First-principles data

Crystal; Case; Method; Remark; Result
Zr at the Σ13 (31-40) symmetric tilt grain boundary about [0001] in hcp Ru; one solute per 0.83 nm² of boundary area; PBEsol; only its sign in r2SCAN was checked against measurements; free-surface minus interface segregation energy per solute atom (Rice-Wang, negative = embrittling), with the solute at its as-cleaved surface site 0.04 eV
Pd substituting for Cu at the Σ5 (310)[001] symmetric tilt grain boundary in θ-CuAl2; one solute per 0.91 nm² of boundary area; PBEsol; not checked against measurements; ΔW_sep per solute atom (Rice-Wang), solute at the most stable site of either fracture surface, negative for embrittlement 0.11 eV
interstitial N at the Σ5 (310)[001] symmetric tilt grain boundary in L12 Al3Sc; one solute per 1.06 nm² of boundary area; r2SCAN; not checked against measurements; "ΔW_sep per solute atom (Rice-Wang), solute at the most stable site of either fracture surface, negative for embrittlement -0.17 eV; ΔW_sep (solute at its lowest-energy fracture-surface site) -0.03 J/m2"
sigma-9 (114)[1-10] symmetric tilt grain boundary in bcc Mo containing Sb; one solute per 0.84 nm² of boundary area; PBEsol; only its sign in r2SCAN was checked against measurements; free-surface minus interface segregation energy per solute atom (Rice-Wang, negative = embrittling), with the solute at its as-cleaved surface site -1.57 eV
Cu_Ni substitutional defect at the coincidence interface of NiSi2(111) terminated by Si and TiN(111) terminated by Ti; 0.88 nm² of interface per solute atom, surface cell ratio 7:12, relative rotation 10.9°, residual TiN strain -2.8% / -2.8%; RPBE; "the same calculation in r2SCAN missed its lab check; an idealized interface, with no sites tried inside the TiN; the conductor would break within itself first"; effect of solute on work of separation, per solute atom, Rice-Wang (positive = cohesion-enhancing, negative = embrittling), NiSi2-side fracture surface carrying the solute 0.26 eV
Ru replacing Si at the (101) twin boundary in C54-phase TiSi2; 0.80 nm² of boundary area per solute atom, cell axes in order of increasing length a, b, c; PBEsol; not checked against measurements; free-surface minus interface segregation energy per solute atom (Rice-Wang, negative = embrittling), with the solute at its as-cleaved surface site -0.67 eV
V at the Σ3 symmetric tilt boundary with (112) boundary plane and [1-10] tilt axis in fcc Cu; one solute per 0.63 nm² of boundary area; PBEsol; only its sign in r2SCAN was checked against measurements; free-surface minus interface segregation energy per solute atom (Rice-Wang, negative = embrittling), with the solute at its as-cleaved surface site 0.30 eV
solute C at a Σ = 3 (110) twist boundary in BCC W; one solute per 0.85 nm² of boundary area; PBEsol; only its sign in r2SCAN was checked against measurements; ΔW_sep per solute atom (Rice-Wang), solute at the most stable site of either fracture surface, negative for embrittlement -0.60 eV